Relaxed structures from a DFT study of Al on Zn's site next to Na on Zn's site in ZnO (P63mc)

They can include metastable forms, forms that only their symmetry keeps from distorting, and reference structures, such as a clean host or a free molecule. Many lattices were held, and may come from another functional. Learned potentials proposed many of the starting structures, and made any amorphous part.

A supercell with the defect (1 Al, 1 Na, 36 O and 34 Zn atoms), relaxed in r2SCAN:
72
Lattice="1.6177 -8.4059 -5.2115 -1.6177 8.4059 -5.2115 9.7063 0 -5.2115" pbc="T T T"
O 8.089 -0.918 -13.663
Zn 9.705 -1.863 -13.022
Zn 8.107 0.939 -13.025
O 8.043 0.946 -11.071
O 6.476 3.717 -11.079
O 8.068 6.55 -11.055
O 8.099 -4.866 -10.986
O 6.514 -1.871 -11.04
O 9.664 -1.935 -11.047
O 4.872 0.921 -11.046
Zn 3.234 1.859 -10.45
Zn 9.708 -3.769 -10.41
Zn 6.457 -3.745 -10.425
Zn 4.869 -0.953 -10.43
Zn 1.612 -0.935 -10.429
Zn 8.107 -0.908 -10.416
Zn 6.455 1.87 -10.4
Zn 4.867 4.66 -10.423
Zn 8.075 4.678 -10.42
O 8.1 -6.552 -8.635
O 6.485 -3.744 -8.452
O 1.608 -0.952 -8.462
O -0.019 1.896 -8.461
O 1.604 4.681 -8.471
O 9.698 -3.752 -8.441
O 3.244 -3.722 -8.447
O 4.863 -0.935 -8.446
O 8.095 -0.917 -8.428
O 3.243 1.852 -8.443
O 6.484 1.873 -8.434
O 4.887 4.668 -8.447
O 8.072 4.668 -8.435
O 4.865 -6.54 -8.267
Zn 6.465 -7.484 -7.814
Zn 1.63 -4.659 -7.846
Zn 4.851 -4.676 -7.806
Zn 8.083 -4.687 -7.831
Zn 3.233 -1.856 -7.826
Zn 6.476 -1.876 -7.826
Zn 9.71 -1.878 -7.822
Zn 1.6 0.927 -7.827
Zn 4.861 0.929 -7.814
Zn 8.094 0.941 -7.815
Zn 0.015 3.75 -7.794
Zn 3.231 3.742 -7.839
Zn 6.472 3.729 -7.806
Zn 1.626 6.541 -7.824
Zn 4.865 6.528 -7.802
O 1.618 -4.653 -5.864
O 1.426 0.822 -5.913
O 3.242 3.902 -5.92
O 1.612 6.572 -5.85
O 3.203 -7.473 -5.823
O 4.856 -4.656 -5.809
O 6.499 -1.886 -5.85
O 3.252 -1.832 -5.843
O 5.155 0.914 -5.847
O 8.004 1.024 -5.777
O -0.009 3.753 -5.819
Zn 1.642 -6.499 -5.209
Zn 3.237 -3.71 -5.228
Zn 1.585 -0.955 -5.22
Zn 4.886 -0.94 -5.218
Zn 8.083 -0.93 -5.21
Na 3.224 1.836 -5.246
Al 6.506 1.834 -5.22
Zn -0.016 1.868 -5.216
Zn 1.637 4.689 -5.224
O 1.612 -0.947 -3.237
O 4.877 -0.94 -3.24
O -0.01 1.868 -3.222
Zn 1.628 0.93 -2.611

A supercell with the defect (1 Al, 1 Na, 36 O and 34 Zn atoms), relaxed in HSE06:
72
Lattice="1.6177 -8.4059 -5.2115 -1.6177 8.4059 -5.2115 9.7063 0 -5.2115" pbc="T T T"
O 8.088 -0.921 -13.663
Zn 9.705 -1.865 -13.022
Zn 8.108 0.935 -13.03
O 8.046 0.945 -11.073
O 6.476 3.717 -11.081
O 8.065 6.55 -11.054
O 8.099 -4.866 -10.986
O 6.512 -1.87 -11.04
O 9.666 -1.934 -11.046
O 4.874 0.922 -11.046
Zn 3.234 1.858 -10.451
Zn 9.711 -3.769 -10.41
Zn 6.454 -3.744 -10.426
Zn 4.867 -0.952 -10.431
Zn 1.61 -0.935 -10.428
Zn 8.105 -0.911 -10.418
Zn 6.459 1.869 -10.405
Zn 4.866 4.658 -10.424
Zn 8.076 4.676 -10.422
O 8.1 -6.552 -8.636
O 6.483 -3.744 -8.451
O 1.607 -0.952 -8.46
O -0.018 1.894 -8.46
O 1.603 4.681 -8.47
O 9.698 -3.752 -8.441
O 3.243 -3.722 -8.445
O 4.861 -0.935 -8.445
O 8.093 -0.918 -8.428
O 3.245 1.852 -8.442
O 6.485 1.873 -8.438
O 4.888 4.667 -8.447
O 8.073 4.667 -8.435
O 4.863 -6.54 -8.262
Zn 6.462 -7.484 -7.816
Zn 1.63 -4.661 -7.846
Zn 4.85 -4.676 -7.805
Zn 8.083 -4.685 -7.834
Zn 3.232 -1.856 -7.826
Zn 6.474 -1.876 -7.827
Zn 9.709 -1.877 -7.823
Zn 1.602 0.927 -7.825
Zn 4.864 0.931 -7.816
Zn 8.093 0.941 -7.818
Zn 0.014 3.748 -7.795
Zn 3.23 3.743 -7.839
Zn 6.473 3.726 -7.811
Zn 1.623 6.541 -7.823
Zn 4.863 6.527 -7.804
O 1.619 -4.654 -5.862
O 1.436 0.826 -5.911
O 3.241 3.906 -5.92
O 3.202 -7.473 -5.82
O 4.855 -4.656 -5.807
O 6.497 -1.887 -5.849
O 3.253 -1.831 -5.841
O 5.16 0.915 -5.847
O 8.003 1.023 -5.777
O -0.009 3.753 -5.82
O 1.609 6.574 -5.848
Zn 1.64 -6.499 -5.208
Zn 3.237 -3.709 -5.227
Zn 1.586 -0.951 -5.22
Zn 4.887 -0.938 -5.217
Zn 8.08 -0.932 -5.21
Na 3.231 1.844 -5.244
Al 6.508 1.835 -5.222
Zn -0.012 1.866 -5.218
Zn 1.635 4.69 -5.224
O 1.61 -0.946 -3.235
O 4.875 -0.94 -3.239
O -0.011 1.867 -3.222
Zn 1.627 0.93 -2.609

A supercell with the defect (1 Al, 1 Na, 36 O and 34 Zn atoms), relaxed in PBEsol:
72
Lattice="1.6177 -8.4059 -5.2115 -1.6177 8.4059 -5.2115 9.7063 0 -5.2115" pbc="T T T"
O 8.089 -0.921 -13.665
Zn 9.705 -1.864 -13.021
Zn 8.107 0.936 -13.025
O 8.042 0.945 -11.071
O 6.478 3.717 -11.079
O 8.069 6.548 -11.056
O 8.098 -4.856 -10.99
O 6.513 -1.866 -11.043
O 9.664 -1.937 -11.047
O 4.871 0.923 -11.042
Zn 9.71 -3.771 -10.408
Zn 6.456 -3.738 -10.426
Zn 4.868 -0.952 -10.43
Zn 1.611 -0.934 -10.428
Zn 8.108 -0.909 -10.417
Zn 3.234 1.86 -10.446
Zn 6.456 1.87 -10.4
Zn 4.869 4.659 -10.423
Zn 8.077 4.677 -10.42
O 8.099 -6.553 -8.627
O 6.483 -3.745 -8.453
O 1.608 -0.953 -8.462
O -0.021 1.896 -8.461
O 1.602 4.683 -8.47
O 9.698 -3.753 -8.441
O 3.243 -3.722 -8.447
O 4.861 -0.937 -8.448
O 8.095 -0.92 -8.431
O 3.241 1.853 -8.44
O 6.485 1.873 -8.434
O 4.886 4.669 -8.448
O 8.074 4.668 -8.437
O 4.863 -6.539 -8.259
Zn 6.463 -7.483 -7.81
Zn 1.63 -4.661 -7.846
Zn 4.85 -4.675 -7.801
Zn 8.083 -4.686 -7.83
Zn 3.232 -1.856 -7.823
Zn 6.475 -1.877 -7.827
Zn 9.711 -1.879 -7.823
Zn 1.597 0.926 -7.828
Zn 4.862 0.928 -7.819
Zn 8.097 0.938 -7.818
Zn 0.015 3.748 -7.792
Zn 3.23 3.746 -7.839
Zn 6.473 3.73 -7.809
Zn 1.625 6.543 -7.823
Zn 4.864 6.529 -7.804
O 1.62 -4.653 -5.865
O 6.5 -1.888 -5.851
O 1.419 0.818 -5.917
O 5.154 0.905 -5.856
O 3.241 3.913 -5.922
O 1.61 6.576 -5.851
O 3.205 -7.473 -5.82
O 4.856 -4.655 -5.806
O 3.251 -1.831 -5.841
O 8.018 1.016 -5.783
O -0.007 3.752 -5.818
Zn 1.644 -6.497 -5.208
Zn 3.237 -3.708 -5.226
Zn 1.582 -0.955 -5.22
Zn 4.888 -0.943 -5.217
Zn 8.084 -0.935 -5.21
Na 3.223 1.84 -5.247
Al 6.511 1.831 -5.224
Zn -0.018 1.866 -5.217
Zn 1.636 4.695 -5.222
O 1.611 -0.945 -3.238
O 4.875 -0.939 -3.24
O -0.008 1.867 -3.225
Zn 1.627 0.929 -2.605

A supercell with the defect (1 Al, 1 Na, 36 O and 34 Zn atoms), relaxed in RPBE:
72
Lattice="1.6177 -8.4059 -5.2115 -1.6177 8.4059 -5.2115 9.7063 0 -5.2115" pbc="T T T"
O 8.086 -0.916 -13.662
Zn 9.703 -1.858 -13.02
Zn 8.105 0.942 -13.023
O 8.042 0.952 -11.067
O 6.476 3.716 -11.077
O 8.065 6.552 -11.055
O 8.096 -4.866 -10.983
O 6.52 -1.875 -11.036
O 9.663 -1.938 -11.044
O 4.872 0.921 -11.048
Zn 3.233 1.855 -10.451
Zn 6.46 -3.751 -10.428
Zn 9.706 -3.775 -10.407
Zn 4.874 -0.955 -10.432
Zn 1.612 -0.937 -10.433
Zn 8.111 -0.902 -10.411
Zn 6.452 1.871 -10.39
Zn 4.865 4.659 -10.424
Zn 8.072 4.681 -10.417
O 8.1 -6.554 -8.635
O 6.485 -3.747 -8.452
O 1.606 -0.949 -8.464
O -0.02 1.898 -8.463
O 1.604 4.681 -8.475
O 9.697 -3.757 -8.438
O 3.245 -3.72 -8.447
O 4.863 -0.932 -8.447
O 8.095 -0.917 -8.424
O 3.24 1.85 -8.444
O 6.482 1.874 -8.424
O 4.883 4.668 -8.446
O 8.069 4.671 -8.433
O 4.867 -6.54 -8.297
Zn 1.629 -4.657 -7.851
Zn 6.468 -7.478 -7.818
Zn 4.851 -4.679 -7.811
Zn 8.082 -4.695 -7.828
Zn 3.232 -1.852 -7.827
Zn 6.474 -1.879 -7.828
Zn 9.71 -1.882 -7.823
Zn 1.597 0.93 -7.827
Zn 4.855 0.931 -7.808
Zn 8.097 0.94 -7.808
Zn 3.227 3.74 -7.841
Zn 6.47 3.733 -7.799
Zn 0.017 3.75 -7.789
Zn 1.628 6.541 -7.823
Zn 4.865 6.528 -7.8
O 1.618 -4.65 -5.869
O 6.496 -1.886 -5.85
O 1.436 0.827 -5.909
O 3.245 3.879 -5.916
O 3.203 -7.476 -5.831
O 4.855 -4.659 -5.813
O 3.252 -1.825 -5.844
O 5.147 0.921 -5.842
O 8.007 1.025 -5.775
O -0.008 3.757 -5.814
O 1.614 6.569 -5.849
Na 3.229 1.826 -5.259
Zn 1.645 -6.496 -5.213
Zn 3.237 -3.705 -5.235
Zn 1.582 -0.956 -5.22
Zn 4.884 -0.935 -5.215
Zn 8.08 -0.925 -5.211
Al 6.507 1.833 -5.221
Zn -0.012 1.871 -5.214
Zn 1.644 4.684 -5.223
O 1.613 -0.949 -3.237
O 4.877 -0.939 -3.238
O -0.008 1.867 -3.221
Zn 1.634 0.93 -2.62
